[PBEsol on rescaled r2SCAN geometries] RuAl [Pm-3m], free-standing 2.95 nm thick (110) film, 14 atomic layers, with 7.9 F atoms/nm² adsorbed in an ordered layer on the top face (remark: not checked against measurements): adsorption energy per F atom (against ½ F2, negative if bound, without zero-point energy) = -3.57 eV
[PBEsol on rescaled r2SCAN geometries] CoSi2 [No. 225], freestanding 0.61 nm (111) film, 6 atomic layers, both faces Si-terminated and cut 0.77 Å above the next Co layer, with 8.2 F atoms/nm² adsorbed in an ordered layer on the top face (remark: not checked against measurements): adsorption energy per F atom (against ½ F2, negative if bound, without zero-point energy) = -3.64 eV
[r²SCAN] NbAs [No. 109], freestanding 1.77 nm (001) film, 12 atomic layers, unlike faces with the top one Nb-terminated, with 8.3 F atoms/nm² adsorbed in an ordered layer on the top face (remark: not checked against measurements; for the clean film: magnetic here, unlike the bulk, perhaps spuriously): adsorption energy per F atom (against ½ F2, negative if bound, without zero-point energy) = -4.64 eV
[r²SCAN] Rh [No. 225], freestanding 0.76 nm (100) film, 4 atomic layers, with 6.9 F atoms/nm² adsorbed in an ordered layer on the top face (remark: not checked against measurements; magnetic here, unlike the bulk, perhaps spuriously): adsorption energy per F atom (against ½ F2, negative if bound, without zero-point energy) = -3.02 eV